Q: What does r2SCAN meta-GGA give for monoclinic Na2LiPt2O6 (space group C2/m)?
A: The resistivity times mean free path along worst axis is 172 ×10⁻¹⁶ Ω m² and the spin polarisation of current is -84 %.

Task: estimate the r2SCAN meta-GGA result for monoclinic Ti2Au6Zn (space group C2/m).
Answer: resistivity times mean free path along worst axis 30.0 ×10⁻¹⁶ Ω m²

Q: What does r2SCAN meta-GGA give for monoclinic IrSnP (space group P21/c)?
A: The resistivity times mean free path along worst axis is 45.9 ×10⁻¹⁶ Ω m².

Task: estimate the r2SCAN meta-GGA result for monoclinic NiPtZn (space group C2/m).
Answer: resistivity times mean free path along worst axis 12.9 ×10⁻¹⁶ Ω m² and spin polarisation of current 58 %